Calculated properties

1. CaNiPN [P4/nmm]: GGA-PBEsol C$_{33}$ 283.6 GPa, C$_{44}$ 77.78 GPa, polycrystalline Poisson's ratio ν (Hill average) 0.272, longitudinal wave velocity of the polycrystalline aggregate 7.060 km/s, polycrystalline shear wave velocity 3.950 km/s, Debye temperature from elastic constants 553.5 K
2. Bi$_{2}$STeBr$_{2}$ [P3m1], at the lattice parameters of Bi$_{2}$STeCl$_{2}$: HSE06+D3 (remark: without LO-TO splitting) ω$_{max}$(Γ) 251 1/cm
3. ZrNbN$_{2}$ [P4/mmm], sheared by +3.38% between the [110] and [001] axes: rMS-RPBEl DOS near E$_{F}$ (about ±0.2 eV) 0.445 states/eV per atom, ⟨v$_{F}$⟩ 8.297 10⁵ m/s, strain energy E$_{s}$ 4.038 meV/atom, tangential stress 3.523 GPa
4. Au$_{2}$WS$_{4}$ [I$\bar{4}$2m], at the lattice parameters of Ag$_{2}$WS$_{4}$: rVV10 (remark: without LO-TO splitting) ω$_{max}$(Γ) 414 1/cm
5. GeSi$_{3}$C$_{3}$Sn [Cm]: SevenNet-0 (machine-learned potential) Debye temperature from elastic constants 499.8 K
6. BaTcN3 [Cmcm]: SevenNet-l3i5 (machine-learned potential) G$_{Hill}$ 24.04 GPa, polycrystalline Young's modulus (Hill) 63.69 GPa, polycrystalline Poisson's ratio ν (Hill average) 0.325, longitudinal wave velocity of the polycrystalline aggregate 4.124 km/s, polycrystalline shear wave velocity 2.102 km/s, Debye temperature from elastic constants 273.1 K
7. Ba$_{2}$SrAu$_{3}$O$_{6}$ [C2/m]: r²SCAN calculated band gap 0.00 eV
8. CdHg2ZnS4 [P3m1]: HSE calculated minimum direct band gap 1.197 eV
9. Ga$_{2}$AlP$_{2}$As [Imm2], (010) biaxial strain, ε = +2%: GGA-PBEsol strain energy E$_{s}$ 8.460 meV/atom, average in-plane stress (tensile positive) 3.257 GPa
10. Zr3Te2Se [R32]: vdW-DF-C09 G$_{Hill}$ 63.75 GPa, polycrystalline Young's modulus (Hill) 159.9 GPa, Γ-point frequency of the computational cell's topmost phonon branch 237.5 1/cm, polycrystalline Poisson's ratio ν (Hill average) 0.254, longitudinal wave velocity of the polycrystalline aggregate 5.097 km/s, polycrystalline shear wave velocity 2.926 km/s
11. ordered Mg$_{0.2}$Cd$_{0.4}$Hg$_{0.4}$Se [R3m]: r²SCAN ρ 6.068 g/cc, average distance from each atom to its closest neighbor 2.637 Å, unit cell dimension a 4.331 Å, lattice parameter c 52.82 Å, average distance from the Se site to its 4 nearest neighbors 2.649 Å
12. Zr$_{3}$TaCN$_{3}$ [Amm2]: r²SCAN DOS near E$_{F}$ (about ±0.2 eV) 0.305 states/eV per atom
13. BeAl$_{2}$SiN$_{4}$ [I$\bar{4}$2m]: DFT-LDA electron effective mass 0.37 m_0
14. BaMgAu [P4/nmm]: r²SCAN phonon-limited basal-plane resistivity at 300 K 25.13 uOhm cm, λ$_{e}$-ph 0.451, mean free path l$_{e}$ of conduction electrons at 300 K 5.805 nm
15. In$_{2}$AgSn$_{2}$ [P3m1]: SCAN+rVV10 (remark: doubtful: it includes the strain energy of another functional's geometry) ΔH$_{f}$ 0.05 eV/atom
16. tetragonal ScPtRh2 [P4/mmm], at 10 GPa: GGA-PBEsol volume per atom 14.2 Å³/atom